Simulation summary

compound	case	theory	remark	change in the electrostatic potential offset (upper vacuum plateau minus lower) [mV]	magnitude of ΔP_2D/2 on switching (out-of-plane dipole per unit area) [pC/m]
bilayer of H-MoSTe (S-Mo-Te from the bottom) sliding from AbA BcB to AbA CaC stacking	stacking written from the bottom layer up, anion sites capitalized	rev-vdW-DF2	not checked against measurements; rough, as the gap is nearly or fully closed	36.3	0.161